{"compound": "RaTeSe2", "space_group": "Pm", "method": "r2SCAN+rVV10", "wavelength (dip in reflectance) [nm]": 430, "reflectance (dip in reflectance) [%]": 25}
{"compound": "intermetallic Sc2TiRh3", "space_group": "P4/mmm", "method": "r2SCAN", "wavelength (dip in reflectance) [nm]": 510, "reflectance (dip in reflectance) [%]": 37}
{"compound": "intermetallic Sr3AgIn", "space_group": "Cmcm", "method": "r2SCAN", "wavelength (dip in reflectance) [nm]": 520, "reflectance (dip in reflectance) [%]": 41}
{"compound": "intermetallic V3Fe5", "space_group": "Cmmm", "method": "r2SCAN", "wavelength (dip in reflectance) [nm]": 630, "reflectance (dip in reflectance) [%]": 51}